Computed values

WPtHg (P4/nmm); HSE06 hybrid DFT (remark: without LO-TO splitting); maximum zone-center phonon frequency (no LO-TO splitting) 222 cm^-1
Zr4AgZn (P4/mmm, #123); MACE-MPA-0 (machine-learned potential) (remark: without LO-TO splitting); maximum zone-center phonon frequency (no LO-TO splitting) 187 cm^-1
CdHg4Zn3Te8 (R3m); DFT (PBEsol); computed VBM–CBM gap 0.00 eV
RbCs2Bi (Fm-3m, #225); HSE06 hybrid DFT; computed VBM–CBM gap 0.45 eV